DFT results

(10-10) hcp hafnium metal surface, 8.3 Å thick layer / DFT-PBE / mean nearest-neighbour (NN) spacing: 3.075 Å / distance between the top and bottom atomic planes of the slab: 6.237 Å / shortest interatomic distance: 3.073 Å